arsenic pentaselenide(011) [Fdd2, #43] by r2SCAN (remark: perhaps lowered by a distortion) => surface energy γ 0.25 J/m²
Sb4Se3(10-14) [R-3m, #166] by r2SCAN+rVV10 (remark: perhaps lowered by a distortion) => surface energy γ 0.49 J/m²
Sb3Te2(01-18) [R-3m, #166] by r2SCAN+rVV10 => surface energy γ 0.40 J/m²
Mg3GaN(100) [Pm-3m, #221] by r2SCAN => surface energy γ 0.86 J/m²
Rb8Na16Sb8Se31S(010) [Cm, #8] by r2SCAN => surface energy γ 0.31 J/m²
Ni3RhGe8(211) [Pm-3m, #221], spin polarization neglected by RPBE => surface energy γ 0.74 J/m²
nickeline (nickel arsenide) [P63/mmc, #194], (10-11) surface, spin polarization neglected by r2SCAN => surface energy γ 0.89 J/m²
scandium digermanide(010) [Cmcm, #63] by r2SCAN+rVV10 => surface energy γ 1.34 J/m²
Sc2NbN3 [P-3m1], (10-12) surface by r2SCAN => surface energy γ 1.42 J/m²
V3Ru4Si [R-3m], (01-15) surface by r2SCAN => surface energy γ 2.60 J/m²
AuSn5Se4(110) [I4/mmm, #139] by r2SCAN+rVV10 => surface energy γ 0.35 J/m²
TaWSi4(102) [P4/mmm, #123] by r2SCAN => surface energy γ 2.34 J/m²